We ran r2SCAN+rVV10 on rescaled rev-vdW-DF2 geometries on substitutional B on one Sc site 4.8 Å below the Sc-terminated ScSi(010) surface (axes c < a < b, B relaxes off the site) (remark: the same calculation in rev-vdW-DF2 missed its lab check on pure metals; run without spin, though it may be magnetic) and found that its E_form(B_Sc) with respect to BH3(g) − 3/2 H2(g) and solid Sc is 3.31 eV.
When the gas-phase dissociative ionization e⁻ + tBuF → tBu⁺ + F + 2 e⁻ (parent molecule: tert-butyl fluoride) is calculated with B2GP-PLYP-D3(BJ)//ωB97X-D3(BJ) (remark: this method's mean absolute error is over its lab check's limit), the thermodynamic threshold (T = 0 K) is 11.58 eV.